First-principles data

perovskite cell of 8 SrTiO$_3$ units with co-substitution of 1 Sr by La and 1 Ti by Al, single quasirandom atomic arrangement, relaxed to σ$_{ij}$ = 0 / LDA (remark: not checked against measurements) / energy relative to 0.875 perovskite SrTiO3 + 0.125 perovskite LaAlO3 16.4 meV per formula unit